DFT results

Co2FeMn in P4/mmm, #123; GGA-PBE; density of states within about 0.4 eV of the Fermi level: 0.626 states/eV per atom; spin polarisation near the Fermi level: 25.26 %; largest spin moment on one atom: 2.899 μB
AlCuRu in F-43m, #216; GGA-PBE; lattice constant a: 5.679 Å
Sn3Cu2Ag2Ni8Sb in I4/mmm, #139; GGA-PBEsol; energy of formation: -0.13 eV/atom
SnPbO2 in Pmma, #51, isolated sheet, layer number N = 1; r²SCAN+rVV10; ionization energy: 4.92 eV